Simulation summary

When gamma-AlCsF4 is calculated with r2SCAN, the electrons per atom (filled shells, Cs 5p) is 5.9, the band centre from the valence band top (filled shells, Cs 5p) is -4.42 eV, the electrons per atom (filled shells, Al 3p) is 0.5, the band centre from the valence band top (filled shells, Al 3p) is -3.83 eV, the electrons per atom (filled shells, F 2p) is 5.7 and the band centre from the valence band top (filled shells, F 2p) is -1.95 eV. When orthorhombic PtDySi (Pnma) is calculated with r2SCAN, the electrons per atom (filled shells, Dy 5d) is 2.2, the band centre from the Fermi level (filled shells, Dy 5d) is -3.02 eV, the electrons per atom (filled shells, Pt 5d) is 8.9, the band centre from the Fermi level (filled shells, Pt 5d) is -4.02 eV, the electrons per atom (filled shells, Si 3p) is 3.0 and the band centre from the Fermi level (filled shells, Si 3p) is -3.37 eV. When monoclinic Ag2PtBa2 (C2/m) is calculated with r2SCAN, the electrons per atom (filled shells, Ba 5p) is 6.0, the band centre from the Fermi level (filled shells, Ba 5p) is -14.05 eV, the electrons per atom (filled shells, Pt 5d) is 9.5, the band centre from the Fermi level (filled shells, Pt 5d) is -2.43 eV, the electrons per atom (filled shells, Ag 4d) is 9.9 and the band centre from the Fermi level (filled shells, Ag 4d) is -4.91 eV. We ran r2SCAN on tetragonal Rh3Hf2Sc (P4/mmm) and found that its electrons per atom (filled shells, Sc 3d) is 1.7, its band centre from the Fermi level (filled shells, Sc 3d) is -2.79 eV, its electrons per atom (filled shells, Hf 5d) is 2.8, its band centre from the Fermi level (filled shells, Hf 5d) is -3.39 eV, its electrons per atom (filled shells, Rh 4d) is 8.3 and its band centre from the Fermi level (filled shells, Rh 4d) is -3.35 eV. We ran r2SCAN+U on tetragonal FeZnMg30O32 (P4/mmm) and found that its electrons per atom (filled shells, Zn 3d) is 9.9, its band centre from the valence band top (filled shells, Zn 3d) is -6.00 eV, its electrons per atom (filled shells, Fe 3d) is 6.2, its band centre from the valence band top (filled shells, Fe 3d) is -3.40 eV, its electrons per atom (filled shells, O 2p) is 5.5 and its band centre from the valence band top (filled shells, O 2p) is -3.86 eV. When orthorhombic SnZnMgSc (Pmmm) is calculated with r2SCAN, the electrons per atom (filled shells, Sn 5p) is 3.7 and the band centre from the Fermi level (filled shells, Sn 5p) is -3.02 eV. When monoclinic C16H20O2P2 (P21/c) is calculated with r2SCAN+rVV10, the electrons per atom (filled shells, O 2p) is 4.0 and the band centre from the valence band top (filled shells, O 2p) is -6.06 eV. When monoclinic ZnMnLa4 (C2/m) is calculated with r2SCAN, the electrons per atom (filled shells, Zn 3d) is 9.9 and the band centre from the Fermi level (filled shells, Zn 3d) is -7.12 eV. When orthorhombic Al2GaPt8 (Immm) is calculated with r2SCAN, the electrons per atom (filled shells, Al 3p) is 2.2 and the band centre from the Fermi level (filled shells, Al 3p) is -4.58 eV. When orthorhombic AlZn14Ag (Amm2) is calculated with r2SCAN, the electrons per atom (filled shells, Ag 4d) is 9.8, the band centre from the Fermi level (filled shells, Ag 4d) is -5.91 eV, the electrons per atom (filled shells, Zn 3d) is 10, the band centre from the Fermi level (filled shells, Zn 3d) is -7.95 eV, the electrons per atom (filled shells, Al 3p) is 3.4 and the band centre from the Fermi level (filled shells, Al 3p) is -4.09 eV. We ran r2SCAN on tetragonal GaZnMg2 (P4/mmm) and found that its electrons per atom (filled shells, Zn 3d) is 10, its band centre from the Fermi level (filled shells, Zn 3d) is -7.69 eV, its electrons per atom (filled shells, Ga 4s) is 1.7, its band centre from the Fermi level (filled shells, Ga 4s) is -6.12 eV, its electrons per atom (filled shells, Ga 4p) is 3.1 and its band centre from the Fermi level (filled shells, Ga 4p) is -3.05 eV. When hexagonal Pt2Ni3La (P6/mmm) is calculated with r2SCAN, the electrons per atom (filled shells, Pt 5d) is 9.0 and the band centre from the Fermi level (filled shells, Pt 5d) is -3.37 eV.